{"compound": "rhombohedral CdSb2TiS6", "space_group": "No. 146", "system": "neutral Sb monovacancy (VSb) (site 2 of 2), 30-atom supercell, referenced to the pure elements", "method": "PBEsol", "formation enthalpy [eV]": 2.19}
{"compound": "hexagonal Zr3Pd4Si2", "space_group": "No. 189", "method": "PBEsol", "mean atomic volume [A^3/atom]": 16.6}
{"compound": "monoclinic Ta2NbAl9", "space_group": "No. 12", "system": "neutral N at an interstitial site (N_i), 36-atom supercell, referenced to the pure elements", "method": "LDA", "formation enthalpy [eV]": 0.00}
{"compound": "D022 NbAl3", "space_group": "I4/mmm", "method": "r²SCAN", "electronic density of states near the Fermi level (within about 0.4 eV) [states/eV per atom]": 0.133}
{"compound": "LiSbO2", "space_group": "P4mm", "method": "rev-vdW-DF2", "hole effective mass (harmonic mean over directions) [m_e]": 0.970}
{"compound": "Sn2Ge2S5Se3", "system": "ultrathin sheet", "method": "rSCAN", "remark": "doubtful: it includes the strain energy of another functional's geometry", "mixing energy relative to isostructural Sn4S5Se3 and Ge4S5Se3 sheets [meV per atom]": 19.59}
{"compound": "hexagonal BN", "space_group": "No. 187", "system": "ultrathin sheet, 2 ML", "method": "LDA", "remark": "doubtful", "CBM depth below vacuum [eV]": 1.84, "measured": "BN (cubic, F-43m): electron affinity -0.3 eV"}
{"compound": "SnGeO4", "space_group": "Cmmm", "system": "(010) surface, 13.1 Å film", "method": "PW91", "remark": "doubtful: it includes the strain energy of another functional's geometry", "surface energy [J m⁻²]": 0.96}